Q: What does LDA give for a sheet of HfZrSe3Te in Pm (1 layer) (remark: doubtful)?
A: The average DOS within approximately ±0.2 eV of the Fermi level is 0.140 states/eV per atom.

Task: estimate the PBE+D3(BJ) result for a (0001)-oriented BaPb3 surface in R-3m (14.2 Å film).
Answer: average DOS within approximately ±0.2 eV of the Fermi level 0.423 states/eV per atom

Q: What does PBE give for a (110)-oriented LiAg2Ga surface in Fm-3m (6.8 Å film) (remark: doubtful)?
A: The average DOS within approximately ±0.2 eV of the Fermi level is 0.386 states/eV per atom.

Task: estimate the PBEsol result for a (001)-oriented CrB-type strontium monosilicide surface (6.1 Å film).
Answer: average DOS within approximately ±0.2 eV of the Fermi level 1.088 states/eV per atom

Q: What does revPBE+D3(BJ) give for AuGaS2 in R3m?
A: The average DOS within approximately ±0.2 eV of the Fermi level is 0.224 states/eV per atom.

Task: estimate the PBE result for a (11-20)-oriented CoCu surface in P-6m2 (7.4 Å film).
Answer: average DOS within approximately ±0.2 eV of the Fermi level 1.026 states/eV per atom and largest on-site spin moment 1.798 μ_B

Task: estimate the PBEsol result for the (10-10) surface of NiAs-type IrSn in P63/mmc (13.8 Å film).
Answer: average DOS within approximately ±0.2 eV of the Fermi level 0.459 states/eV per atom

Task: estimate the revPBE result for orthorhombic nickel monogermanide in Pnma.
Answer: average DOS within approximately ±0.2 eV of the Fermi level 0.275 states/eV per atom

Q: What does PBE give for a (010)-oriented Pt2S2SeTe surface in Cm (5.6 Å film) (remark: doubtful)?
A: The average DOS within approximately ±0.2 eV of the Fermi level is 0.428 states/eV per atom.

Task: estimate the r2SCAN result for a (11-20)-oriented PtAgCu3 surface in R3m (6.8 Å film) (remark: doubtful).
Answer: average DOS within approximately ±0.2 eV of the Fermi level 0.439 states/eV per atom

Q: What does PBEsol give for a (110)-oriented CsCl-type ruthenium monoaluminide surface (10.6 Å film)?
A: The average DOS within approximately ±0.2 eV of the Fermi level is 0.984 states/eV per atom.

Q: What does LDA give for RuNi3 in Pmmn?
A: The average DOS within approximately ±0.2 eV of the Fermi level is 1.812 states/eV per atom.

Task: estimate the PW91 result for the (11-20) surface of Ti2C in R-3m (7.7 Å film).
Answer: average DOS within approximately ±0.2 eV of the Fermi level 1.060 states/eV per atom

Task: estimate the r2SCAN result for a (100)-oriented ThCr2Si2-type LaPd2As2 surface (8.7 Å film).
Answer: average DOS within approximately ±0.2 eV of the Fermi level 0.502 states/eV per atom

Task: estimate the PBE result for a (11-20)-oriented titanium monoaluminide surface in P-6m2 (8.6 Å film).
Answer: average DOS within approximately ±0.2 eV of the Fermi level 0.925 states/eV per atom

Task: estimate the PBE result for the (0001) surface of hcp Ag in P63/mmc (11.8 Å film).
Answer: average DOS within approximately ±0.2 eV of the Fermi level 0.288 states/eV per atom